Task: estimate the HSEsol result for a (112̄0)-oriented Mg₂STe₄Zn₃ surface (space group R3m) (t_film = 4.3 Å).
Answer: ionization potential (IP) 6.13 eV

Q: What does r2SCAN give for Pt_Fe in Co₂FeSb₂Sc (space group Pmn2₁) (substitution level 1/4)?
A: The a-axis length is 4.220 angstrom, the unit cell dimension b is 8.339 angstrom, the lattice parameter c is 5.951 angstrom, the average distance from the impurity site to the 10 nearest atoms is 2.800 angstrom and the relative change in mean atomic volume is 1.093 %.

Task: estimate the r²SCAN+rVV10 result for Co_Cd in Sr2PbO4-type cadmium stannate (substitution level 1/8) (remark: doubtful: it includes the strain energy of another functional's geometry).
Answer: energy of substitution 0.93 eV

Task: estimate the PBEsol result for Ir₂K₂Se₃Te (space group Cm).
Answer: average volume per atom 23.8 A^3/atom

Q: What does PBEsol give for BaSb₂Zn₂ (space group P4/nmm) (remark: without LO-TO splitting)?
A: The highest phonon wavenumber at q = 0 (without LO–TO splitting) is 176 cm-1.

Q: What does HSE06 give for Ni₂TaV₅ (space group P4̄m2) (remark: doubtful: it includes the strain energy of another functional's geometry)?
A: The formation enthalpy is -0.09 eV per atom.

Q: What does PBEsol give for Cu₃Ni₂Y₂ (space group C2/m)?
A: The a-axis length is 9.498 angstrom, the unit cell dimension b is 4.002 angstrom and the lattice parameter c is 6.256 angstrom.

Task: estimate the r²SCAN+D3(BJ) result for V_Br⁰ in BrI₂NbO (space group C2) (periodic cell with 30 atoms).
Answer: net spin magnetisation per cell 1 Bohr magnetons

Task: estimate the r²SCAN+D3(BJ) result for Nb2Cu3Al (space group P63/mmc).
Answer: calculated Eg 0.00 eV

Q: What does PBEsol give for Cl_P in FeHf₄P (space group P4/mcc) (substitution level 1/4)?
A: The energy of substitution is 1.76 eV.

Q: What does PBEsol+DMFT give for C_N⁰ in C₆N₆NiPt (space group Fm3̄m) (periodic cell with 28 atoms)?
A: The largest paramagnetic-state d-shell local moment at long times is 1.748 Bohr magnetons and the largest instantaneous d-shell magnetic moment is 1.831 Bohr magnetons.

Q: What does HSE06 give for a neutral Sr vacancy in SrSnS2F (space group P4/nmm) (40-atom cell) (remark: doubtful)?
A: The density of electronic states g(E) within roughly 0.4 eV on either side of the Fermi level is 0.177 states/eV per atom.